{"formula": "Mg_Mo point defect in suspended monolayer 2H-MoS2", "xc": "dielectric-dependent range-separated hybrid r²SCAN", "remark": "such values missed their lab check", "transition level above valence band (-1/-2) [eV]": 2.49, "transition level below conduction band (-1/-2) [eV]": 0.27, "transition level relative to the vacuum level (-1/-2) [eV]": -4.17}
{"formula": "transition state in the aqueous cleavage of the Ge-H bond of GeH(GeH3)2-H (a cluster model of germanium) by HF2⁻", "case": "6 further explicit waters, etchant at 1 mol/L, direct path with no adduct; at this point: Ge-F forms, Ge-H breaks and H transfer", "xc": "ωB97M-V/SMD//B3LYP-D4", "Ge-H Wiberg bond order (bond to the leaving group)": 0.32, "intrinsic atomic orbital charge on the central Ge [e]": 0.43, "intrinsic atomic orbital charge on the leaving H [e]": -0.23, "Ge-F Wiberg bond order (forming bond)": 0.34}
{"formula": "gaseous SiH3Br", "case": "name: bromosilane", "xc": "binary-encounter-Bethe (BEB) theory on Hartree-Fock orbitals with an ωB97M-V threshold", "remark": "not checked against measurements", "total electron-impact ionization cross section at 12 eV [Å²]": 0.363, "total electron-impact ionization cross section at 15 eV [Å²]": 1.50, "total electron-impact ionization cross section at 20 eV [Å²]": 3.73, "total electron-impact ionization cross section at 30 eV [Å²]": 6.52, "total electron-impact ionization cross section at 50 eV [Å²]": 8.30, "total electron-impact ionization cross section at 70 eV [Å²]": 8.37}
{"formula": "a shorted capacitor of wurtzite GaN (0001) between WSi2(110) electrodes", "case": "8 cation planes thick, tetragonal WSi2 strained to fit the film, abrupt single-domain model", "xc": "PBEsol on r²SCAN+rVV10 geometries", "remark": "the same calculation in r2SCAN+rVV10 missed its lab check; the electrode is strained by up to 6.1%; an electrode reconstructed; a band edge may be pinned at the Fermi level; includes any change in the interface's bonding", "change in the electron barrier on polarization switching (pointing away from the electrode minus toward it) [eV]": -0.84}
{"formula": "uncovered (110) face of molybdenum", "case": "O atom (bonded to C, and to 2 Mo of the surface; one of 2 alike) of intact adsorbed CO2, at a coverage of 0.89/nm²", "xc": "PBEsol ΔSCF on r²SCAN+rVV10 geometries", "remark": "not checked against measurements; at best metastable, as a reacted form is lower", "core-level O 1s binding-energy shift (relative to O bonded to C in gaseous CO2, after adding the adsorbate-free surface's work function) [eV]": -5.45}
{"formula": "Al0.75Sc0.25N (wurtzite), La content 16.7% of cation sites", "case": "(0001) film, -3% epitaxial strain, one Al28Sc12La8N48 SQS supercell", "xc": "HSE06 on r²SCAN+rVV10 geometries", "remark": "this method missed its lab check", "calculated band gap (counting any defect levels) [eV]": 3.30}
{"formula": "initially bare Ru(0001), after adsorbing 15.9 N per nm²", "case": "0.76 nm² cell", "xc": "r²SCAN+rVV10", "remark": "a rebuilt layer, which a real surface needn't reach", "mean Bader charge before the modification (surface Ru bonded to 1 N of the added atoms) [e]": 0.01, "mean Bader charge after the modification (surface Ru bonded to 1 N of the added atoms) [e]": 0.27, "mean length of the intact back bonds to Ru before the modification (surface Ru bonded to 1 N of the added atoms) [Å]": 2.660, "mean length of the intact back bonds to Ru after the modification (surface Ru bonded to 1 N of the added atoms) [Å]": 2.695}
{"formula": "monocation [Ru(NH3)4(OH)(H2O)]⁺ in water solution", "case": "singlet octahedral complex", "xc": "B3LYP-D4/C-PCM with 12 explicit outer waters", "mean bond length from Ru to ammonia [Å]": 2.140, "mean bond length from Ru to hydroxide [Å]": 2.177, "mean bond length from Ru to water [Å]": 2.213, "number of hydrogen bonds donated to the outer waters": 6, "number of hydrogen bonds accepted from the outer waters": 2}
{"formula": "amorphous InGaZnO4 generated with a cooling rate of 270 K/ps", "case": "O atom (neighbours Zn at 1.94 Å (which has 4 O), Zn at 1.94 Å (4 O), Zn at 2.02 Å (4 O), In at 2.22 Å (4 O); 2.97 Å from the defect) at an O vacancy (charge +1; the missing O was bonded to 1 In and 3 Zn; nearest metals In at 1.8 Å, Zn at 2.2 Å, Zn at 2.4 Å, Zn at 2.5 Å and Ga at 3.5 Å)", "xc": "HSE06 on r²SCAN geometries", "remark": "a learned potential made the glass; it may ionize in a larger cell; this form is never the stable one in HSE06", "net s spin on the atom (in its PAW sphere) [electrons]": 0.011, "net p spin on the atom (in its PAW sphere) [electrons]": 0.088}
{"formula": "CO adsorbed on fluorinated monoclinic HfO2(001) with 7.6 bridging F per nm²", "case": "undissociated, 0.95 molecules/nm²", "xc": "r²SCAN+rVV10", "remark": "not checked against measurements; one of several forms of this termination; the surface is metastable, as it has a lower form", "adsorption energy (negative if bound) [eV]": -0.63}
{"formula": "bare germanium (001) wafer surface, 2×1 reconstructed", "case": "reaction SiCl2(g) → SiCl2* (addition to dangling bonds; the Si atom bridges the two sites) at neighbouring atoms of two dimers in one row (bare Ge and bare Ge), slab model with a 2.56 nm² lateral cell", "xc": "r²SCAN+rVV10", "remark": "this method missed its lab check on barriers; no saddle was found", "activation barrier (from the start of the path) [eV]": 0.00}
{"formula": "quartz (SiO2)", "sg": "P3221", "case": "silicon-site aluminum (AlSi), most stable configuration of each charge state", "xc": "r²SCAN", "remark": "not checked against measurements", "relaxation volume (charge -1, Fermi level at the valence band top) [Å³]": 9.3, "relaxation volume (charge -1, Fermi level at the conduction band bottom) [Å³]": -5.6, "slope of the formation energy with tensile biaxial strain in the (001) plane (charge -1, Fermi level at the valence band top) [meV/%]": -46, "slope of the formation energy with tensile strain under uniaxial stress along [100] (charge -1, Fermi level at the valence band top, minimum over orientations) [meV/%]": -27, "slope of the formation energy with tensile strain under uniaxial stress along [100] (charge -1, Fermi level at the valence band top, maximum over orientations) [meV/%]": -3}